First-principles data

DD-r²SCAN gives interstitial O in β-Ga2O3 (space group C2/m) (net spin 1 μB at charge +1 and 0 μB at charge 0) (remark: such values missed their lab check) an emission bandwidth at 0 K for electron capture by a center of charge +1 of 0.62 eV.
r²SCAN predicts that C on Si's site next to Ti on Si's site in β-Si3N4 (space group P63/m) (net spin 1 μB at charge -1 and 0 μB at charge -2, in a metastable form at charge -1) (remark: the spin is unsure; such values missed their lab check) has an emission bandwidth at 0 K for electron capture by a center of charge -1 of 0.57 eV and an emission bandwidth at 0 K for hole capture by a center of charge -2 of 0.67 eV.
r²SCAN gives N on O's site in monoclinic ZrO2 (space group P21/c) (on the O site with 3 Zr neighbours at a mean 2.09 Å, net spin 1 μB at charge +2 and 0 μB at charge +1, in a metastable form at charge +1) (remark: it has rearranged away from the named sites; one charge is never the lowest (negative U); such values missed their lab check) an emission bandwidth at 0 K for electron capture by a center of charge +2 of 0.43 eV.
DD-r²SCAN gives the Hf_In–V_Ga center in ZnGaInO₄ (space group #10) (cations ordered, In site with 6 O at a mean 2.19 Å, net moment 0 μB at charge +2 and 1 μB at charge +1, taken in its metastable configuration at charge +2 and at charge +1) (remark: the same atoms are lower as another defect; the spin is unsure; may be a broken-symmetry spin state; such values missed their lab check) an emission bandwidth at 0 K for electron capture by a center of charge +2 of 0.49 eV.
HSE06 predicts that the V_O defect in C-type Sc₂O₃ (spin state with total moment 0 μB for defect charge 0 and 1 μB for defect charge -1) (remark: such values missed their lab check) has an emission bandwidth at 0 K for hole capture by a center of charge -1 of 0.53 eV.
DD-r²SCAN predicts that the Alᵢ defect in sapphire (Al₂O₃) (spin state with total moment 1 μB for defect charge +2 and 0 μB for defect charge +1) (remark: one charge is never the lowest (negative U); such values missed their lab check) has an emission bandwidth at 0 K for hole capture by a center of charge +1 of 0.86 eV.
HSE06 gives the Bi_Si–Sb_Si center in Si (spin state with total moment 0 μB for defect charge +2 and 1 μB for defect charge +1) (remark: the pair isn't bound at some charges; such values missed their lab check) an emission bandwidth at 0 K for electron capture by a center of charge +2 of 0.04 eV and an emission bandwidth at 0 K for hole capture by a center of charge +1 of 0.06 eV.
DD-r²SCAN predicts that Pt on Al's site in wurtzite AlN (space group P63mc) (net spin 1 μB at charge -2 and 0 μB at charge -3) (remark: such values missed their lab check) has an emission bandwidth at 0 K for electron capture by a center of charge -2 of 0.40 eV.
HSE06 gives the C_O–Sn_Hf center in monoclinic HfO₂ (4-fold Hf-coordinated O site, mean distance 2.20 Å, total magnetic moment 2 μB for q = 0 and 1 μB for q = -1, metastable configuration for q = 0) (remark: one charge is never the lowest (negative U); such values missed their lab check) an emission bandwidth at 0 K for electron capture by a center of charge 0 of 0.50 eV.
DD-r²SCAN predicts that the S_C–V_C center in cubic diamond (C) (spin state with total moment 1 μB for defect charge -1 and 0 μB for defect charge -2) (remark: such values missed their lab check) has an emission bandwidth at 0 K for electron capture by a center of charge -1 of 0.30 eV and an emission bandwidth at 0 K for hole capture by a center of charge -2 of 0.30 eV.
r²SCAN gives the Cd_Ga–Cd_Ga center in GaN (spin state with total moment 1 μB for defect charge -1 and 0 μB for defect charge -2) (remark: the pair isn't bound at some charges; such values missed their lab check) an emission bandwidth at 0 K for electron capture by a center of charge -1 of 0.33 eV and an emission bandwidth at 0 K for hole capture by a center of charge -2 of 0.30 eV.
HSE06 gives the Sb_Hf defect in ZrHfO₄ (space group #7) (spin state with total moment 1 μB for defect charge 0 and 0 μB for defect charge -1) (remark: one charge is never the lowest (negative U); the host also self-traps holes; such values missed their lab check) an emission bandwidth at 0 K for hole capture by a center of charge -1 of 0.54 eV.